DFT results

Compound & Space group & System & Theory & Remark & Result \\
\hline
hydroxylated monoclinic HfO2(-111), with 2.3 terminal OH and 2.3 bridging OH per nm² & - & F atom (in C5HF6O2; bonded to C; one of 6 alike) of reacted hexafluoroacetylacetone (enol) (split into C5HF6O2 (on Hf) and H (on O)), coverage 0.76 per nm² & PBEsol ΔSCF on r2SCAN+rVV10 geometries & not checked against measurements; other products may be lower & core-level F 1s binding-energy shift (relative to F bonded to C in gaseous Hhfac, 1.35 Å from its heavy neighbour) -0.96 eV \\
one As dopant at a first-layer Mo lattice site of the Mo(110) slab & - & - & r2SCAN+rVV10 on rescaled rev-vdW-DF2 geometries & the same calculation in rev-vdW-DF2 missed its lab check on pure metals & substitution energy (As taken from gaseous AsH3 minus 3/2 H2, Mo returned to solid Mo) -2.58 eV; segregation energy (from the like site 4.4 Å deep, negative if this site is favored) -2.33 eV \\
clean (111) surface of platinum & - & reaction [C4H9S]* + Ru(tmm)(CO)3 → [C4H9S]Ru(tmm)(CO)2* + CO (Ru(tmm)(CO)3 = tricarbonyl(trimethylenemethane)ruthenium) at a full inhibitor layer of butanethiol (bound by BuSH → C4H9S* + ½ H2; 5.4 per nm²), less one molecule per cell,, A = 1.67 nm², P = 10 Pa & transition-state theory on optB88-vdW//r2SCAN+rVV10 & not checked against measurements; from a constrained structure, not a true saddle; the true top may be higher; with estimated vibrations & log10 of the net rate per site in s⁻¹, ignoring competing reactions (150 °C) -21.8; log10 of the net rate per site in s⁻¹, ignoring competing reactions (250 °C) -18.0; log10 of the net rate per site in s⁻¹, ignoring competing reactions (350 °C) -15.4 \\
beta-gallium(III) oxide & - & Mg-on-Ga substitution, at the Ga site with 6 O neighbors (average distance 2.00 Å), spin moment 1 μB in the 0 charge state and 0 μB in the -1 charge state & HISS & this level is far from its measurements; such values missed their lab check & relaxation energy (charge 0, from the geometry of charge -1) 1.37 eV; Huang Rhys factor (charge 0, from the geometry of charge -1) 36; effective phonon energy (charge 0, along the 0/-1 configuration coordinate) 33 meV; relaxation energy (charge -1, from the geometry of charge 0) 1.54 eV; Huang Rhys factor (charge -1, from the geometry of charge 0) 36; effective phonon energy (charge -1, along the 0/-1 configuration coordinate) 38 meV \\
an extra O atom in amorphous Ti35Si22N43 & - & in one cell, at the highest saddle of the easiest endless path, with nearby atoms Si 1.70, Ti 1.98, Ti 2.09 Å away, without zero-point energy & PBEsol on rescaled r2SCAN geometries & not checked against measurements; a site's energy may be too low, if the glass itself settled; a most stable site has a host atom moved to another place, and a lower one may have been missed; for H in metallic glasses such barriers are mostly above the measured ones; a learned potential made the glass & activation energy of diffusion 1.87 eV \\
a-Ta$_{2}$O$_{5}$ with a surface OH coverage of 4.7 per nm² & - & reaction C5H7O2* + H2 → Hacac + H* at a full inhibitor layer of acetylacetone (enol) (bound by Hacac + OH* → C5H7O2* + H2O; 3.1 per nm²), A = 1.27 nm², P = 10 Pa & transition-state theory on ωB97M-V//r2SCAN+rVV10 & r2SCAN+rVV10 missed its lab check on layers' densities and losses; one patch of a glass that a learned potential made; the slab has a lower form & Arrhenius activation energy of the reaction from the adsorbed state (250 °C) 1.30 eV; log10 of the rate constant of the reaction from the adsorbed state in s⁻¹ (250 °C) -2.3; log10 of the reverse rate constant in s⁻¹ (250 °C) 12.5; Arrhenius activation energy of desorption of the gaseous product (250 °C) 1.05 eV; log10 of the rate constant of desorption of the gaseous product in s⁻¹ (250 °C) 9.0; log10 of the reaction probability per collision (250 °C) -18.1 \\
InGaZnO4 & P2/m & Li on Zn's site next to a vacancy of In, with its cations ordered, on the In site with 6 O neighbours at a mean 2.19 Å, net spin 2 μB at charge 0 and 1 μB at charge -1 & HISS + one-dimensional multiphonon theory with HSE06 coupling & the same atoms are lower as another defect; such values missed their lab check badly, and real capture can be far faster & direct multiphonon capture cross-section at 300 K (electron capture at charge 0) 4.5e-18 cm² \\
Si–O bond-breaking reaction of Si(OH)$_{3}$-OHf(OH)$_{3}$ (a molecular model of hafnium silicate) with HF and H$_{3}$O⁺ acting together in water & - & 3 additional explicit water molecules, 1 M preassociated etchant, associative pathway & ωB97M-V/SMD//B3LYP-D4 & this method missed its lab check; the metal has fewer neighbors than in many solids, so may react far more easily than its film; the metal may hold too few waters; forms with a further bridge, which can be much lower, were left out & gas-phase electronic part of the Gibbs energy barrier at 25 °C -0.6 kJ/mol; continuum solvation part of the Gibbs energy barrier at 25 °C 56.7 kJ/mol; zero-point part of the Gibbs energy barrier at 25 °C -2.1 kJ/mol; thermal enthalpy part of the Gibbs energy barrier at 25 °C -3.9 kJ/mol; entropic (-TΔS) part of the Gibbs energy barrier at 25 °C 9.2 kJ/mol \\
the reaction Mo(CO)* → Mo* + CO* on Si-terminated hexagonal MoSi2(10-11) & - & - & optB88-vdW//rev-vdW-DF2 & this method puts whole depositions too far uphill & reaction energy (each species adsorbed separately) 0.20 eV \\
germanium & - & substitutional O, q = -2, O displaced from the lattice site on relaxation, similar to a vacancy–interstitial complex & DFT-PBEsol & rough, as its electronic state depends on the k-points; rough, as it relaxed to another structure than r2SCAN's; that move may be an artifact of one k-point; rough, as its distortion may be an artifact of one k-point & distance from O to Ge (the nearest Ge among the neighbors of O and of its starting site) 1.86 Å; distance from O to Ge (the 2nd nearest Ge among the neighbors of O and of its starting site) 1.88 Å; distance from O to Ge (the 3rd nearest Ge among the neighbors of O and of its starting site) 2.79 Å; distance from O to Ge (the 4th to 5th nearest Ge among the neighbors of O and of its starting site) 2.97 Å; distance from O to Ge (the 6th nearest Ge among the neighbors of O and of its starting site) 3.24 Å \\
4H-SiC & P63mc & Ni on Si's site, 4H polytype, charge 0, spin 1, on the hexagonal site of Si, about Cs symmetry & r2SCAN on HSE06 geometries & - & net spin on all the C atoms 0.75 electrons; net spin on all the Ni atoms 1.09 electrons; net spin on all the Si atoms 0.15 electrons \\
AlPt & P2$_{1}$3 & Cl in an interstitial position & DFT-PBEsol & not checked against measurements; a host atom left its site as it relaxed; may not be converged with the cell's size & formation energy relative to that of Cl's most stable site (extreme Pt-rich limit, where a native defect costs no energy) 3.12 eV; formation energy relative to that of Cl's most stable site (extreme Al-rich limit, where a native defect costs no energy) 4.00 eV; formation energy relative to that of Cl's most stable site (chemical potentials midway between their two extremes) 3.04 eV \\